At the r2SCAN+rVV10//rev-vdW-DF2 level, the reaction CHOH* → COH* + H* on Mo(110) (remark: not checked against measurements) shows a reaction energy (each species adsorbed separately) of -0.83 eV.
At the RPBE//rev-vdW-DF2 level, the reaction Ru(EtCp)2* → Ru(EtCp)* + (EtCp)* on Ru(10-15) (remark: this method puts whole depositions too far uphill) shows a reaction energy (each species adsorbed separately) of -2.67 eV.
At the rev-vdW-DF2//r2SCAN+rVV10 level, the reaction [C6H4N3]* + Ru(tmm)(CO)3 → [C6H4N3]Ru(tmm)(CO)2* + CO (Ru(tmm)(CO)3 = tricarbonyl(trimethylenemethane)ruthenium) at a full inhibitor layer of benzotriazole (bound by benzotriazole + OH* → C6H4N3* + H2O; 2.1 per nm²) on amorphous SiO2 with 4.1 OH per 100 Å² of surface (1.45 nm² supercell) (remark: not checked against measurements; one patch of a glass that a learned potential made; the separated products may be too high; the slab has a lower form) shows a reaction energy (from the separated reactants to the separated products) of 0.52 eV.